Calculated properties

* monoclinic MnPdHg$_8$ [Pm]: r²SCAN net magnetization 0.00 Bohr magnetons per atom
* tetragonal CeTl [P4/mmm]: r²SCAN E$_{form}$ -0.43 eV/atom
* orthorhombic Ni$_2$RuSe$_6$ [Pbca]: r²SCAN mass density 7.06 g/cc, energy above the convex hull of competing phases 4 meV per atom, cohesive energy per atom 3.81 eV/atom
* tetragonal BeCo$_4$O$_5$ [I-4m2]: r2SCAN+U mean atomic volume 10.7 Å³/atom
* Li2SrCaH6 [P4/mmm]: r2SCAN+rVV10 E$_{form}$ -0.60 eV/atom
* hexagonal Mn$_3$In [P6$_3$/mmc]: r²SCAN maximum atomic magnetic moment μ$_{max}$ 3.96 μB, net magnetization 0.69 T, magnitude of the spin polarisation of the Fermi-level density of states 17 %, E(lowest non-FM order) − E(FM) -65 meV per magnetic atom; vs observed: Mn3In (gamma-brass (D8_2) type, I-43m): saturation moment per atom = 0.038 μB (77 K)
* YRh2Al3 [P6/mmm]: the RPA on formation and cohesion (on PBEsol's orbitals) E$_f$ (RPA) -0.87 eV/atom, RPA cohesive energy 4.95 eV/atom
* orthorhombic BaB$_2$O$_3$F$_2$ [Pnc2]: r²SCAN net magnetization 0.00 Bohr magnetons per atom
* monoclinic CoCr$_4$VS$_8$ [P2/m]: r²SCAN calculated E$_g$ (direct) 0.50 eV
* rhombohedral PtGeI$_6$ [R-3]: r2SCAN with spin-orbit coupling energy gap from the r2SCAN meta-GGA with spin-orbit interaction 0.51 eV
* tetragonal ordered MgIn$_{2.5}$Ga$_{0.5}$ [P4/mmm]: PBE E$_{form}$ -0.05 eV/atom
* LiPt [R-3m]: r²SCAN net magnetization 0.00 Bohr magnetons per atom
* hexagonal SnP (tin monophosphide) [P6$_3$/mmc], compare: mixture: RPBE RPBE equilibrium volume 36.09 Å³/atom, E$_{form}$ (GGA-RPBE) 0.022 eV/atom
* trigonal PbGeTeO$_6$ [P312]: r2SCAN+rVV10 E$_{form}$ -1.50 eV/atom
* trigonal Ba$_2$CuO$_2$Cl [P-3m1]: r2SCAN+rVV10 net magnetization 0.00 Bohr magnetons per atom
* orthorhombic NaBeN [Cmce]: r2SCAN+rVV10 rigidity modulus 41 GPa, elastic modulus 105 GPa
* tetragonal Mg$_5$N$_2$TeBr$_2$ [I4/mmm]: r2SCAN+rVV10 mean atomic volume 18.9 Å³/atom
* ZrTa2V6 [I41/amd]: r²SCAN E$_{form}$ -0.03 eV/atom
* monoclinic TlCr$_2$F$_7$ [C2/m]: HSE06 calculated band gap 3.91 eV
* rhombohedral CsMgF$_3$ (caesium magnesium fluoride) [R-3m]: r²SCAN E$_{form}$ -3.50 eV/atom
* monoclinic Cd$_2$CrVO$_6$ [P2$_1$/c]: r2SCAN+U E$_{form}$ -1.93 eV/atom
* triclinic NaH$_2$IO$_5$ [P-1]: r2SCAN+rVV10 mass density 3.95 g/cc, energy above the convex hull of competing phases 80 meV per atom, cohesive energy per atom 3.23 eV/atom
* orthorhombic CaCdSb$_2$ [Pnma]: HSE06 calculated band gap 0.00 eV
* tetragonal HoAgSe$_2$ [P-42$_1$m], permittivity: PBEsol: an optimally tuned hybrid with PBEsol's permittivity (remark: 4f levels left out) calculated band gap 2.12 eV